B2 TaRu (Pm3̄m) was studied in PET-OMAD-S (machine-learned potential), where its energy difference ΔE with respect to the P4/mmm phase equals 10.11 meV per atom.
Within MACE-MPA-0 (machine-learned potential), tetragonal InSb₂AlN₄ (P4̄m2) is found to have a volume of 16.2 Å³/atom.